Calculated properties

Tl₂Hg₃S₂ (space group Cmmm, no. 65) was studied in DFT-HSE06, where its calculated VBM–CBM gap equals 0.65 eV.